A neutral Mg vacancy (next to 4 Te) in Mg2Hg3STe4 (Cm) (30-atom cell) was studied in HSE03 (remark: doubtful: the step to a band edge, which was taken from another method's bands, may not hold here), where its calculated largest energy gap near the Fermi level equals 0.626 eV and its calculated E$_{LUMO}$ − E$_{HOMO}$ equals 0.000 eV.
Within SCAN, tantalum at the molybdenum position (site 2 of 2) in W$_3$Mo$_2$C$_2$P$_3$ (P3m1, No. 156) (25% Ta) is found to have an electronic DOS in a window of about ±0.4 eV centered on the Fermi energy of 0.323 states/eV per atom.
Within DFT (PBE), a neutral tin-site vacancy (site 2 of 2) in MgZnSn$_2$O$_6$ (R3, No. 146) (40-atom cell) is found to have a total spin magnetic moment of the cell of 4.001 Bohr magnetons and a max. atomic spin moment m$_s$ of 0.476 Bohr magnetons.
The (010) surface of Ge2Sb2Te5 (Cm) (12.2 Å film) was studied in hybrid DFT (HSE06), where its E$_{vac}$ − E$_{VBM}$ equals 4.84 eV.
Within DFT (PBEsol), the (001) surface of NiAl2 (Immm) (8.0 Å film) is found to have a WF of 4.19 eV.
The (001) surface of Ir2Co3 (Immm) (19.4 Å film) was studied in DFT (r2SCAN) (remark: doubtful), where its WF equals 4.83 eV.
Within PBEsol+D3(BJ), a (11-20) slab of GaAlPSb (P3m1, No. 156) (16.4 Å film) (remark: doubtful: it includes the strain energy of another functional's geometry) is found to have a γ$_{surf}$ of 0.70 J m⁻².
Within DFT (PBE), Sb substituting for Si in GeSiO4 (P21/c) (16.7% Sb) is found to have an a-axis length of 5.279 angstrom, a lattice constant b of 4.433 angstrom, a unit cell dimension c of 5.277 angstrom, a ⟨d⟩ from the doped site to its 6 NNs of 2.041 angstrom and a ΔV$_{atom}$/V$_{atom}$ of 5.791 %.
A (110) slab of TaWMo (I4mm, No. 107) (4.5 Å film) was studied in DFT (PBE) (remark: doubtful: it includes the strain energy of another functional's geometry), where its γ$_{surf}$ equals 3.11 J m⁻².
Phosphorus at the oxygen position in alpha-TeO$_2$ (1 in 16) was studied in DFT (PBE), where its total spin magnetic moment of the cell equals 1 Bohr magnetons and its max. atomic spin moment m$_s$ equals 0.311 Bohr magnetons.
A neutral oxygen-site vacancy (site 4 of 6) in HfZr$_3$O$_8$ (Pmm2, No. 25) (24-atom cell) was studied in PBE0@PBE, where its calculated largest energy gap near the Fermi level equals 3.417 eV and its calculated E$_{LUMO}$ − E$_{HOMO}$ equals 2.580 eV.
Within DFT (PBEsol), Nb substituting for W (site 2 of 3) in WMoSi4 (P2) (1 in 6) is found to have a calculated E$_{LUMO}$ − E$_{HOMO}$ of 0.000 eV.
A (100) slab of RuB2-type OsB$_2$ (4.3 Å film) was studied in MS2, where its WF equals 5.01 eV.
Within DFT (PBEsol), a (001) slab of KI (about 10 Å thick, with Rb for the outermost K) is found to have an average nearest-neighbor distance of 3.496 angstrom, a distance between the outermost atomic planes of 7.165 angstrom and a nearest-neighbour distance from a substitution site to the rest of the slab of 3.496 angstrom.
Within DFT (r2SCAN), mercury at the gallium position (next to 1 As and 3 Sb) in Ga$_3$PAsSb (P3m1, No. 156) (1 in 12) is found to have an electronic DOS in a window of about ±0.4 eV centered on the Fermi energy of 0.092 states/eV per atom.
A neutral Te interstitial in LaGaTe3 (P3m1) (35-atom cell) was studied in PBE+D3(BJ), where its maximum displacement of a host atom from its unrelaxed position equals 1.908 angstrom.